Simulation summary

Calculations on ordered Hg0.5Cd0.5Te0.5S0.5 [R3m, No. 160] with r²SCAN+rVV10 (remark: only rough, in a semimetal) yield a ratio of the second-largest to the largest principal plasma energy of 1.
With r²SCAN+rVV10, we obtain for AgZn5 [P-62m, No. 189] a ratio of the second-largest to the largest principal plasma energy of 0.75, a solar absorptivity of a planar surface of 27 %, a luminous transmittance in daylight (10 nm film) of 9 %, a localized surface plasmon resonance quality factor −ε_1/ε_2 at 1064 nm of 1.07, a reflectance R at λ = 1064 nm of 80 % and a reflectivity difference ΔR between polarisations at λ = 1064 nm of 14 points.
With r2SCAN, we obtain for Sc3Sn7 [Cmmm, No. 65] a ratio of the second-largest to the largest principal plasma energy of 0.96, a solar absorptivity of a planar surface of 31 %, a luminous transmittance in daylight (10 nm film) of 16 %, a localized surface plasmon resonance quality factor −ε_1/ε_2 at 633 nm of 0.34, a reflectance R at λ = 633 nm of 66 % and a reflectivity difference ΔR between polarisations at λ = 633 nm of 2 points.
With r2SCAN, we obtain for La5GaSn2 [I4/mcm, No. 140] a ratio of the second-largest to the largest principal plasma energy of 0.61, a solar absorptivity of a planar surface of 48 %, a luminous transmittance in daylight (200 nm film) of 0.00 %, a localized surface plasmon resonance quality factor −ε_1/ε_2 at 555 nm of 0.00, a reflectance R at λ = 555 nm of 50 % and a reflectivity difference ΔR between polarisations at λ = 555 nm of 2 points.
Calculations on Ni5Ge3 [C2/c, No. 15] with r2SCAN yield a ratio of the second-largest to the largest principal plasma energy of 0.99, a solar absorptivity of a planar surface of 42 %, a luminous transmittance in daylight (10 nm film) of 36 %, a localized surface plasmon resonance quality factor −ε_1/ε_2 at 250 nm of 0.00, a reflectance R at λ = 250 nm of 46 % and a reflectivity difference ΔR between polarisations at λ = 250 nm of 1 points.
Calculations on La2PtAl6Ge4 [R-3m, No. 166] with r2SCAN yield a ratio of the second-largest to the largest principal plasma energy of 1, a solar absorptivity of a planar surface of 51 %, a luminous transmittance in daylight (10 nm film) of 26 %, a localized surface plasmon resonance quality factor −ε_1/ε_2 at 532 nm of 0.00, a reflectance R at λ = 532 nm of 45 % and a reflectivity difference ΔR between polarisations at λ = 532 nm of 6 points.
Calculations on Sc3GeS2 [Immm] with r²SCAN+rVV10 yield a ratio of the second-largest to the largest principal plasma energy of 0.92, a solar absorptivity of a planar surface of 57 %, a luminous transmittance in daylight (10 nm film) of 37 %, a localized surface plasmon resonance quality factor −ε_1/ε_2 at 633 nm of 0.00, a reflectance R at λ = 633 nm of 38 % and a reflectivity difference ΔR between polarisations at λ = 633 nm of 3 points.
Calculations on Hf5Rh2In4 [Pbam, No. 55] with r2SCAN yield a ratio of the second-largest to the largest principal plasma energy of 0.41, a solar absorptivity of a planar surface of 43 %, a luminous transmittance in daylight (200 nm film) of 0.00 %, a localized surface plasmon resonance quality factor −ε_1/ε_2 at 555 nm of 0.00, a reflectance R at λ = 555 nm of 55 % and a reflectivity difference ΔR between polarisations at λ = 555 nm of 2 points.
With r²SCAN+rVV10, we obtain for Hf5Ge3 [P63/mcm] a ratio of the second-largest to the largest principal plasma energy of 0.66, a solar absorptivity of a planar surface of 48 %, a luminous transmittance in daylight (10 nm film) of 20 %, a localized surface plasmon resonance quality factor −ε_1/ε_2 at 633 nm of 0.00, a reflectance R at λ = 633 nm of 48 % and a reflectivity difference ΔR between polarisations at λ = 633 nm of 3 points.
Calculations on MnFe4B2P [I4/mcm] with r2SCAN yield a ratio of the second-largest to the largest principal plasma energy of 1, a solar absorptivity of a planar surface of 43 %, a luminous transmittance in daylight (200 nm film) of 0.00 %, a localized surface plasmon resonance quality factor −ε_1/ε_2 at 555 nm of 0.05, a reflectance R at λ = 555 nm of 53 % and a reflectivity difference ΔR between polarisations at λ = 555 nm of 2 points.
Calculations on ZrPd2 [Immm, No. 71] with r²SCAN+rVV10 yield a ratio of the second-largest to the largest principal plasma energy of 0.99, a solar absorptivity of a planar surface of 51 %, a luminous transmittance in daylight (10 nm film) of 36 %, a localized surface plasmon resonance quality factor −ε_1/ε_2 at 633 nm of 0.00, a reflectance R at λ = 633 nm of 38 % and a reflectivity difference ΔR between polarisations at λ = 633 nm of 3 points.
With r2SCAN, we obtain for Fe2Zn3 [I4/mmm] a ratio of the second-largest to the largest principal plasma energy of 1, a solar absorptivity of a planar surface of 34 %, a luminous transmittance in daylight (10 nm film) of 30 %, a localized surface plasmon resonance quality factor −ε_1/ε_2 at 633 nm of 0.41, a reflectance R at λ = 633 nm of 60 % and a reflectivity difference ΔR between polarisations at λ = 633 nm of 7 points.
Calculations on Er3RuC4 [Immm, No. 71] with r2SCAN yield a ratio of the second-largest to the largest principal plasma energy of 0.83, a solar absorptivity of a planar surface of 56 %, a luminous transmittance in daylight (10 nm film) of 34 %, a localized surface plasmon resonance quality factor −ε_1/ε_2 at 633 nm of 0.00, a reflectance R at λ = 633 nm of 41 % and a reflectivity difference ΔR between polarisations at λ = 633 nm of 16 points.
Calculations on FeCo2 [I4/mmm, No. 139] with r2SCAN yield a ratio of the second-largest to the largest principal plasma energy of 1, a solar absorptivity of a planar surface of 35 %, a luminous transmittance in daylight (200 nm film) of 0.00 %, a localized surface plasmon resonance quality factor −ε_1/ε_2 at 555 nm of 0.00, a reflectance R at λ = 555 nm of 47 % and a reflectivity difference ΔR between polarisations at λ = 555 nm of 5 points.
With r2SCAN, we obtain for Nb4FeSi [P4/mcc, No. 124] a ratio of the second-largest to the largest principal plasma energy of 0.72, a solar absorptivity of a planar surface of 39 %, a luminous transmittance in daylight (200 nm film) of 0.00 %, a localized surface plasmon resonance quality factor −ε_1/ε_2 at 555 nm of 0.00, a reflectance R at λ = 555 nm of 58 % and a reflectivity difference ΔR between polarisations at λ = 555 nm of 2 points.
Calculations on SrIn2Sn2 [P-3m1] with r²SCAN+rVV10 yield a ratio of the second-largest to the largest principal plasma energy of 1, a solar absorptivity of a planar surface of 48 %, a luminous transmittance in daylight (10 nm film) of 13 %, a localized surface plasmon resonance quality factor −ε_1/ε_2 at 633 nm of 0.00, a reflectance R at λ = 633 nm of 52 % and a reflectivity difference ΔR between polarisations at λ = 633 nm of 1 points.
With r2SCAN, we obtain for MnCuAl2 [P4/mmm, No. 123] a ratio of the second-largest to the largest principal plasma energy of 1, a solar absorptivity of a planar surface of 38 %, a luminous transmittance in daylight (200 nm film) of 0.00 %, a localized surface plasmon resonance quality factor −ε_1/ε_2 at 555 nm of 0.01, a reflectance R at λ = 555 nm of 57 % and a reflectivity difference ΔR between polarisations at λ = 555 nm of 2 points.
With r2SCAN, we obtain for Sc3Ni2Ga9 [Immm, No. 71] a ratio of the second-largest to the largest principal plasma energy of 1, a solar absorptivity of a planar surface of 43 %, a luminous transmittance in daylight (10 nm film) of 17 %, a localized surface plasmon resonance quality factor −ε_1/ε_2 at 800 nm of 0.00, a reflectance R at λ = 800 nm of 56 % and a reflectivity difference ΔR between polarisations at λ = 800 nm of 9 points.
Calculations on Fe2Co3Ga [P-3m1, No. 164] with r2SCAN yield a ratio of the second-largest to the largest principal plasma energy of 1, a solar absorptivity of a planar surface of 40 %, a luminous transmittance in daylight (10 nm film) of 18 %, a localized surface plasmon resonance quality factor −ε_1/ε_2 at 633 nm of 0.00, a reflectance R at λ = 633 nm of 60 % and a reflectivity difference ΔR between polarisations at λ = 633 nm of 0 points.
Calculations on WRu3 [P-6m2, No. 187] with r²SCAN+rVV10 yield a ratio of the second-largest to the largest principal plasma energy of 1, a solar absorptivity of a planar surface of 30 %, a luminous transmittance in daylight (10 nm film) of 8 %, a localized surface plasmon resonance quality factor −ε_1/ε_2 at 1064 nm of 0.23, a reflectance R at λ = 1064 nm of 70 % and a reflectivity difference ΔR between polarisations at λ = 1064 nm of 11 points.
Calculations on GeTe2 [P-3m1, No. 164] with r2SCAN yield a ratio of the second-largest to the largest principal plasma energy of 0.87, a solar absorptivity of a planar surface of 17 %, a luminous transmittance in daylight (10 nm film) of 32 %, a localized surface plasmon resonance quality factor −ε_1/ε_2 at 633 nm of 3.45, a reflectance R at λ = 633 nm of 89 % and a reflectivity difference ΔR between polarisations at λ = 633 nm of 6 points.
With r2SCAN, we obtain for TbPd2Si2 [I4/mmm, No. 139] a ratio of the second-largest to the largest principal plasma energy of 0.69, a solar absorptivity of a planar surface of 39 %, a luminous transmittance in daylight (10 nm film) of 43 %, a localized surface plasmon resonance quality factor −ε_1/ε_2 at 633 nm of 0.47, a reflectance R at λ = 633 nm of 59 % and a reflectivity difference ΔR between polarisations at λ = 633 nm of 21 points.
Calculations on Sc2GeN [P63/mmc, No. 194] with r2SCAN yield a ratio of the second-largest to the largest principal plasma energy of 1, a solar absorptivity of a planar surface of 45 %, a luminous transmittance in daylight (10 nm film) of 34 %, a localized surface plasmon resonance quality factor −ε_1/ε_2 at 633 nm of 0.15, a reflectance R at λ = 633 nm of 53 % and a reflectivity difference ΔR between polarisations at λ = 633 nm of 31 points.
Calculations on RhCu2Ga7 [P4/mnc, No. 128] with r2SCAN yield a ratio of the second-largest to the largest principal plasma energy of 1, a solar absorptivity of a planar surface of 32 %, a luminous transmittance in daylight (10 nm film) of 11 %, a localized surface plasmon resonance quality factor −ε_1/ε_2 at 532 nm of 0.312, a reflectance R at λ = 532 nm of 67 % and a reflectivity difference ΔR between polarisations at λ = 532 nm of 1 points.